DFT results

| Formula | Space group | Functional | Remark | net spin moment [μB per atom] |
|---|---|---|---|---|
| rhombohedral MgNbF6 | - | r2SCAN | the magnetic order is undecided | 0.12 |
| Zn2GeS4 | I-4 | r2SCAN+rVV10 | - | 0.00 |